First-principles data

compound	case	method	remark	result
amorphous In-Ga-Zn-O (In:Ga:Zn = 1:3:2)	O atom (bonded to 1 In, 1 Ga and 2 Zn at 1.86 to 2.25 Å), no defects, quench #7	r2SCAN	such values missed their lab check; a learned potential made the glass	¹⁷O quadrupolar coupling constant C_Q 3.34 MHz; EFG asymmetry parameter η 0.87
amorphous In-Ga-Zn-O (In:Ga:Zn = 5:1:6)	O atom (bonded to 1 Ga and 3 Zn at 1.86 to 2.09 Å), no defects, quench #1	r2SCAN with semicore states	such values missed their lab check; a learned potential made the glass	¹⁷O quadrupolar coupling constant C_Q -2.44 MHz
amorphous InGaZnO4 of low density (5.24 g/cm³)	O atom (bonded to 1 In and 2 Ga; 2.76 Å from the defect) at an O vacancy holding one H (charge -1; as H on metal; the missing O was bonded to 1 Ga and 2 Zn; nearest metals Zn at 1.3 Å, Zn at 1.6 Å, Ga at 1.7 Å, In at 3.1 Å and Zn at 3.5 Å)	LAK on r2SCAN geometries	such values missed their lab check; a learned potential made the glass; metals trap two of the electrons, and in HSE06 such forms are almost never as stable as charge +1	¹⁷O quadrupolar coupling constant C_Q 5.45 MHz
amorphous Ga-Zn oxide (Ga:Zn = 1:2)	O atom (bonded to 4 Zn; 3.67 Å from the defect) at interstitial H (charge -1; as a hydroxyl; nearest metals Zn at 2.4 Å, Ga at 2.5 Å, Zn at 2.5 Å, Zn at 2.5 Å and Ga at 3.0 Å)	r2SCAN	such values missed their lab check; a learned potential made the glass; metals trap two of the electrons, and in HSE06 such forms are almost never as stable as charge +1; the sign means little, as η is near 1	¹⁷O quadrupolar coupling constant C_Q -2.49 MHz; EFG asymmetry parameter η 0.98
amorphous In-Ga-Zn oxide (In:Ga:Zn = 3:2:1)	O atom (bonded to 2 Ga and 1 Zn at 1.85 to 1.97 Å), defect-free, quenched sample 1	r2SCAN with semicore states	such values missed their lab check; a learned potential made the glass	¹⁷O quadrupolar coupling constant C_Q 3.71 MHz
amorphous In-Ga-Zn-O (In:Ga:Zn = 1:1:2)	O atom (bonded to 1 In, 2 Ga and 1 Zn at 1.89 to 2.44 Å), no defects, quench #4	LAK on r2SCAN geometries	such values missed their lab check; a learned potential made the glass	¹⁷O quadrupolar coupling constant C_Q 4.93 MHz
amorphous In-Ga-Zn-O (In:Ga:Zn = 4:1:1)	O atom (bonded to 2 In and 2 Zn at 1.89 to 2.17 Å), no defects, quench #1	r2SCAN with semicore states	such values missed their lab check; a learned potential made the glass	¹⁷O quadrupolar coupling constant C_Q 2.44 MHz
amorphous In-Ga-Zn-O (In:Ga:Zn = 2:1:3)	O atom (bonded to 1 In, 1 Ga and 2 Zn at 1.87 to 2.45 Å), no defects, quench #2	r2SCAN	such values missed their lab check; a learned potential made the glass; the sign means little, as η is near 1	¹⁷O quadrupolar coupling constant C_Q -4.40 MHz; EFG asymmetry parameter η 0.96
amorphous In-Ga-Zn-O (In:Ga:Zn = 10:1:1)	O atom (bonded to 2 In, 1 Ga and 1 Zn; 2.59 Å from the defect) at interstitial H (charge -1; as H on metal; nearest metals In at 1.9 Å, In at 2.0 Å, Ga at 2.8 Å, Ga at 3.0 Å and In at 3.1 Å)	r2SCAN	such values missed their lab check; a learned potential made the glass; usually not the lowest form at this charge	¹⁷O quadrupolar coupling constant C_Q 3.38 MHz; EFG asymmetry parameter η 0.69
amorphous In-Ga-Zn-O (In:Ga:Zn = 1:4:1)	O atom (bonded to 4 Ga; 2.53 Å from the defect) at interstitial H (charge -1; as H on metal; nearest metals Ga at 1.6 Å, Ga at 1.7 Å, Ga at 2.9 Å, Ga at 3.1 Å and Ga at 3.2 Å)	r2SCAN	such values missed their lab check; a learned potential made the glass; usually not the lowest form at this charge	¹⁷O quadrupolar coupling constant C_Q 3.78 MHz; EFG asymmetry parameter η 0.42
amorphous In-Ga-Zn-O (In:Ga:Zn = 1:3:6)	O atom (bonded to 1 Ga and 2 Zn; 2.95 Å from the defect) at interstitial H (charge -1; as H on metal; nearest metals Zn at 1.6 Å, Zn at 1.6 Å, In at 2.7 Å, Zn at 3.1 Å and Zn at 3.2 Å)	LAK on r2SCAN geometries	such values missed their lab check; a learned potential made the glass; usually not the lowest form at this charge; includes a lasting rearrangement of the glass	¹⁷O quadrupolar coupling constant C_Q 4.87 MHz
amorphous Ga2O3	O atom (bonded to 3 Ga; 2.92 Å from the defect) at an O vacancy (charge 0; the missing O was bonded to 3 Ga; nearest metals Ga at 1.2 Å, Ga at 1.9 Å, Ga at 2.5 Å, Ga at 3.3 Å and Ga at 3.4 Å)	LAK on r2SCAN geometries	such values missed their lab check; a learned potential made the glass; includes a lasting rearrangement of the glass	¹⁷O quadrupolar coupling constant C_Q 5.16 MHz
amorphous In-Ga-Zn-O (In:Ga:Zn = 2:1:2)	O atom (bonded to 1 In, 1 Ga and 1 Zn; 2.92 Å from the defect) at an O vacancy holding one H (charge +1; as H on metal; the missing O was bonded to 3 In and 1 Zn; nearest metals Zn at 1.8 Å, In at 2.2 Å, In at 2.4 Å, In at 2.6 Å and In at 3.2 Å)	LAK on r2SCAN geometries	such values missed their lab check; a learned potential made the glass	¹⁷O quadrupolar coupling constant C_Q -3.27 MHz
amorphous In-Ga-Zn-O (In:Ga:Zn = 3:1:1)	O atom (bonded to 4 In and 1 Ga; to 3 In and 1 Ga without the defect; 3.42 Å from the defect) at interstitial H (charge -1; as H on metal; nearest metals Zn at 1.6 Å, Zn at 1.7 Å, In at 2.6 Å, In at 2.7 Å and In at 3.5 Å)	LAK on r2SCAN geometries	such values missed their lab check; a learned potential made the glass; usually not the lowest form at this charge; includes a lasting rearrangement of the glass; the sign means little, as η is near 1	¹⁷O quadrupolar coupling constant C_Q 2.16 MHz
amorphous In-Zn oxide (In:Zn = 1:1)	O atom (bonded to 2 In and 2 Zn; 3.56 Å from the defect) at an O vacancy holding one H (charge +1; as H on metal; the missing O was bonded to 1 In and 3 Zn; nearest metals Zn at 1.7 Å, In at 2.2 Å, Zn at 2.4 Å, Zn at 2.5 Å and In at 3.3 Å)	LAK on r2SCAN geometries	such values missed their lab check; a learned potential made the glass	¹⁷O quadrupolar coupling constant C_Q 2.44 MHz
amorphous In-Ga-Zn oxide (In:Ga:Zn = 4:2:3)	O atom (bonded to 3 In and 1 Zn; 2.87 Å from the defect) at an O vacancy holding two H (charge +2; as one H on metal and a hydroxyl; the missing O was bonded to 2 In and 2 Ga; nearest metals Ga at 1.8 Å, Ga at 2.2 Å, In at 2.4 Å, In at 2.5 Å and Zn at 3.5 Å)	HSE06 on r2SCAN geometries	such values missed their lab check; a learned potential made the glass	¹⁷O quadrupolar coupling constant C_Q -2.25 MHz
amorphous In-Ga oxide (In:Ga = 1:1)	O atom (bonded to 2 In and 2 Ga; 3.77 Å from the defect) at interstitial H (charge +1; as a hydroxyl; nearest metals Ga at 2.4 Å, In at 2.7 Å, Ga at 2.8 Å, In at 2.9 Å and In at 3.1 Å)	r2SCAN	such values missed their lab check; a learned potential made the glass; includes a lasting rearrangement of the glass	¹⁷O quadrupolar coupling constant C_Q 3.00 MHz; EFG asymmetry parameter η 0.43
amorphous In-Ga-Zn-O (In:Ga:Zn = 5:1:3)	O atom (bonded to 3 In and 1 Ga; 3.21 Å from the defect) at interstitial H (charge +1; as a hydroxyl; nearest metals Zn at 2.4 Å, In at 2.7 Å, In at 2.9 Å, In at 2.9 Å and In at 2.9 Å)	HSE06 on r2SCAN geometries	such values missed their lab check; a learned potential made the glass; includes a lasting rearrangement of the glass	¹⁷O quadrupolar coupling constant C_Q -3.13 MHz
amorphous oxide of Ga and Zn in the atomic ratio 1:1	O atom (bonded to 2 Ga and 1 Zn; 3.32 Å from the defect) at an O vacancy (charge 0; the missing O was bonded to 1 Ga and 3 Zn; nearest metals Zn at 1.5 Å, Ga at 1.7 Å, Zn at 1.8 Å, Zn at 2.5 Å and Ga at 3.3 Å)	LAK on r2SCAN geometries	such values missed their lab check; a learned potential made the glass; the sign means little, as η is near 1	¹⁷O quadrupolar coupling constant C_Q -4.40 MHz
amorphous In-Ga-Zn oxide (In:Ga:Zn = 3:1:2)	O atom (bonded to 1 In and 2 Ga; 3.95 Å from the defect) at interstitial H (charge -1; as a hydroxyl; nearest metals Zn at 2.5 Å, Ga at 2.6 Å, Zn at 2.6 Å, Zn at 2.6 Å and In at 2.7 Å)	HSE06 on r2SCAN geometries	such values missed their lab check; a learned potential made the glass; it may ionize in a larger cell; metals trap two of the electrons, and in HSE06 such forms are almost never as stable as charge +1; includes a lasting rearrangement of the glass	¹⁷O quadrupolar coupling constant C_Q 6.42 MHz
amorphous In-Ga-Zn-O (In:Ga:Zn = 1:1:4)	O atom (bonded to 1 In and 3 Zn; 3.72 Å from the defect) at an O vacancy (charge +2; the missing O was bonded to 1 Ga and 3 Zn; nearest metals Zn at 1.8 Å, Zn at 2.3 Å, Zn at 2.3 Å, Ga at 2.3 Å and Ga at 3.2 Å)	r2SCAN	such values missed their lab check; a learned potential made the glass; includes a lasting rearrangement of the glass	¹⁷O quadrupolar coupling constant C_Q 4.13 MHz; EFG asymmetry parameter η 0.33
amorphous In-Zn oxide (In:Zn = 1:3)	O atom (bonded to 1 In and 3 Zn; 2.92 Å from the defect) at an O vacancy holding two H (charge +2; as one H on metal and a hydroxyl; the missing O was bonded to 3 In and 1 Zn; nearest metals Zn at 2.1 Å, In at 2.1 Å, In at 2.2 Å, In at 2.7 Å and Zn at 2.8 Å)	HSE06 on r2SCAN geometries	such values missed their lab check; a learned potential made the glass	¹⁷O quadrupolar coupling constant C_Q 2.67 MHz
glassy In2O3	O atom (neighbours In at 2.07 Å (which has 6 O), In at 2.09 Å (5 O), In at 2.11 Å (5 O); 2.71 Å from the defect) at interstitial H (charge -1; as H on metal; nearest metals In at 2.0 Å, In at 2.0 Å, In at 2.6 Å, In at 2.8 Å and In at 3.4 Å)	r2SCAN	such values missed their lab check; a learned potential made the glass; usually not the lowest form at this charge	¹⁷O quadrupolar coupling constant C_Q 4.58 MHz; EFG asymmetry parameter η 0.78
amorphous oxide of Ga and Zn in the atomic ratio 5:1	O atom (bonded to 2 Ga and 1 Zn; 2.63 Å from the defect) at an O vacancy holding one H (charge -1; as H on metal; the missing O was bonded to 3 Ga; nearest metals Ga at 1.6 Å, Ga at 1.8 Å, Ga at 2.1 Å, Ga at 3.4 Å and Ga at 3.4 Å)	LAK on r2SCAN geometries	such values missed their lab check; a learned potential made the glass; metals trap two of the electrons, and in HSE06 such forms are almost never as stable as charge +1	¹⁷O quadrupolar coupling constant C_Q 3.90 MHz
amorphous In-Zn oxide (In:Zn = 1:2)	O atom (bonded to 3 In and 1 Zn; 2.65 Å from the defect) at an O vacancy holding one H (charge -1; as H on metal; the missing O was bonded to 2 In and 2 Zn; nearest metals Zn at 1.9 Å, Zn at 2.0 Å, In at 2.2 Å, In at 2.4 Å and Zn at 3.3 Å)	HSE06 on r2SCAN geometries	such values missed their lab check; a learned potential made the glass; it may ionize in a larger cell; metals trap two of the electrons, and in HSE06 such forms are almost never as stable as charge +1	¹⁷O quadrupolar coupling constant C_Q 3.27 MHz
amorphous In-Ga-Zn-O (In:Ga:Zn = 2:2:1)	O atom (bonded to 3 Zn at 1.87 to 1.93 Å), no defects, quench #2	r2SCAN with semicore states	such values missed their lab check; a learned potential made the glass	¹⁷O quadrupolar coupling constant C_Q 4.76 MHz
amorphous In-Ga-Zn-O (In:Ga:Zn = 2:1:1)	O atom (bonded to 1 Ga and 3 Zn; 3.64 Å from the defect) at an O vacancy (charge 0; the missing O was bonded to 1 In, 1 Ga and 1 Zn; nearest metals Zn at 1.5 Å, Ga at 1.7 Å, In at 2.1 Å, Ga at 2.9 Å and Zn at 3.5 Å)	r2SCAN	such values missed their lab check; a learned potential made the glass	¹⁷O quadrupolar coupling constant C_Q 3.83 MHz; EFG asymmetry parameter η 0.20
amorphous oxide of In and Zn in the atomic ratio 2:1	O atom (bonded to 4 In and 1 Zn; to 3 In and 1 Zn without the defect; 2.90 Å from the defect) at an O vacancy holding one H (charge -1; as H on metal; the missing O was bonded to 3 In and 1 Zn; nearest metals Zn at 1.8 Å, In at 1.8 Å, In at 2.2 Å, Zn at 2.9 Å and In at 3.2 Å)	LAK on r2SCAN geometries	such values missed their lab check; a learned potential made the glass; it may ionize in a larger cell; metals trap two of the electrons, and in HSE06 such forms are almost never as stable as charge +1	¹⁷O quadrupolar coupling constant C_Q -1.85 MHz